DFT results

1. C5H13KN2O9P2 (P-1, no. 2): r2SCAN+rVV10 shifted to the HSE06 gap threshold energy for direct absorption of 1 per micrometer 5.61 eV, computed offset of the absorption onset above the band gap 0.14 eV, threshold energy for direct absorption of 10 per micrometer 6.31 eV, direct absorption coefficient at 589 nm 0.00 per μm, ideal PCE at 0.5 μm absorber thickness (direct transitions only) 0.0 %
2. GaPaCl5 (C2/c): r2SCAN+rVV10 shifted to the HSE06 gap threshold energy for direct absorption of 1 per micrometer 4.49 eV, computed offset of the absorption onset above the band gap 1.20 eV, threshold energy for direct absorption of 10 per micrometer 5.77 eV, direct absorption coefficient at 589 nm 0.00 per μm, ideal PCE at 0.5 μm absorber thickness (direct transitions only) 0.4 %
3. As2Cl4F6 (P4/n, no. 85): r2SCAN+rVV10 shifted to the HSE06 gap threshold energy for direct absorption of 1 per micrometer 4.98 eV, computed offset of the absorption onset above the band gap 0.11 eV, threshold energy for direct absorption of 10 per micrometer 5.43 eV, direct absorption coefficient at 589 nm 0.00 per μm, ideal PCE at 0.5 μm absorber thickness (direct transitions only) 0.0 %
4. CdCl2FTl (P21/m, no. 11): r2SCAN+rVV10 shifted to the HSE06 gap threshold energy for direct absorption of 1 per micrometer 4.81 eV, computed offset of the absorption onset above the band gap 0.19 eV, threshold energy for direct absorption of 10 per micrometer 5.34 eV, direct absorption coefficient at 589 nm 0.00 per μm, ideal PCE at 0.5 μm absorber thickness (direct transitions only) 0.0 %